DFT results

Q: What does MS-PBEl give for tetragonal TaNb₂Ga (P4/mmm)?
A: The energy of formation is -0.23 eV/atom.

Task: estimate the HSE06 hybrid DFT result for ZrVNbN3 (P3m1).
Answer: volume 10.2 Å³/atom